Formula & Space group & Case & Functional & Complex binding energy for Sc$_{\mathrm{Hf}}^{0}$ + Va$_{\mathrm{O}}^{2+}$ → (Sc$_{\mathrm{Hf}}$-Va$_{\mathrm{O}}$)$^{2+}$ (positive if bound) [eV] & Complex binding energy for Sc$_{\mathrm{Hf}}^{-}$ + Va$_{\mathrm{O}}^{2+}$ → (Sc$_{\mathrm{Hf}}$-Va$_{\mathrm{O}}$)$^{+}$ (positive if bound) [eV] & Complex binding energy for Sc$_{\mathrm{Hf}}^{-}$ + Va$_{\mathrm{O}}^{+}$ → (Sc$_{\mathrm{Hf}}$-Va$_{\mathrm{O}}$)$^{0}$ (positive if bound) [eV] & Complex binding energy for Sc$_{\mathrm{Hf}}^{-}$ + Va$_{\mathrm{O}}^{0}$ → (Sc$_{\mathrm{Hf}}$-Va$_{\mathrm{O}}$)$^{-}$ (positive if bound) [eV] & Complex binding energy for Sc$_{\mathrm{Hf}}^{-}$ + Va$_{\mathrm{O}}^{-}$ → (Sc$_{\mathrm{Hf}}$-Va$_{\mathrm{O}}$)$^{2-}$ (positive if bound) [eV] & Complex binding energy for Sc$_{\mathrm{Hf}}^{-}$ + Va$_{\mathrm{O}}^{2-}$ → (Sc$_{\mathrm{Hf}}$-Va$_{\mathrm{O}}$)$^{3-}$ (positive if bound) [eV] \\
\hline
HfZrO$_{4}$ & Pc & Va$_{\mathrm{O}}$–Sc$_{\mathrm{Hf}}$ complex, ordered alloy phase & DFT (r2SCAN) & 0.44 & 0.75 & 0.43 & 0.03 & -0.16 & -0.27 \\